Computed values

Calculations on a neutral vacant Zn site (site 1 of 3) in Cd₃HgZn₃S₇ in R3m (calculated in a cell of 42 atoms) with r2SCAN (remark: doubtful: the moment doesn't fit the electron count, so bands are partly filled on this k-mesh) yield a net spin moment of the cell of 1.75 μB and a largest spin moment on one atom of 0.288 μB.
With HSE06, we obtain for MgCo₄Ge₆(001) surface in I4̄2m (8.6 Å thick) (remark: doubtful: it includes the strain energy of another functional's geometry) a surface energy of 1.63 J/m2.
With r2SCAN, we obtain for Mg₃Pb₄S₃Se₄ in Cm a lattice constant a of 7.020 Å, a lattice constant b of 4.053 Å and a lattice constant c of 24.02 Å.
With optB86b-vdW, we obtain for YAu₂Al₄Si in P4/nmm a density of states within about 0.4 eV of the Fermi level of 0.233 states/eV per atom.
With rSCAN, we obtain for a neutral vacant O site in BaOsTeO₆ in P312 (calculated in a cell of 27 atoms) a net spin moment of the cell of 4 μB and a largest spin moment on one atom of 1.827 μB.
With r2SCAN, we obtain for a Nb substitutional on Zr (14-fold site) in Zr₃Sb₄ in I4/mmm (on 1 of 15 sublattice sites) a lattice constant a of 3.841 Å, a lattice constant c of 22.36 Å, a mean distance from the doped site to its 14 nearest neighbours of 3.348 Å and a change in volume per atom of -1.098 %.
Calculations on Ca₂Cu₂AsSb(112̄0) surface in P6̄m2 (6.4 Å thick) with r2SCAN+rVV10 yield an ionization energy of 4.31 eV.
With LDA, we obtain for a neutral In self-interstitial in ordered In₀.₈₇₅Al₀.₁₂₅As in R3m (48 atoms per supercell, pure elements as reference) (remark: doubtful: it includes the strain energy of another functional's geometry) a formation energy of 2.25 eV.
With vdW-DF-C09, we obtain for BaAg₂SnS₂Se₂(100) surface in C2 (4.1 Å thick) a computed smallest direct gap of 1.920 eV.
With r2SCAN, we obtain for Au₂Ag₈InSn in P1̄ a density of states within about 0.4 eV of the Fermi level of 0.282 states/eV per atom.
Calculations on Zr₃Ir₂RhGa₃(101̄0) surface in P6̄2m (18.6 Å thick) with PBEsol yield a surface energy of 2.28 J/m2.
Calculations on a neutral vacant Fe site in Ba₃CaFe₂O₉ in P3̄m1 (30 atoms per supercell, pure elements as reference) with r2SCAN+rVV10 yield a formation energy of 10.64 eV.
With PBEsol, we obtain for Pd₂P(111) surface in Fm3̄m (19.6 Å thick) a density of states within about 0.2 eV of the Fermi level of 0.649 states/eV per atom.
Calculations on Ge substituting for As (site 4 of 4) in BiAs2S4 in P1 (1 in 8) with r2SCAN yield a substitution energy of 0.56 eV.
With PBEsol, we obtain for a Te substitutional on S (next to 6 Mg) in MgPbSSe in P6̄m2 (on 1 of 8 sublattice sites) a substitution energy of 1.03 eV.
Calculations on Y₄Zn₃Sn(101̄0) surface in R3̄m (7.3 Å thick) with PBEsol yield a work function of 3.37 eV.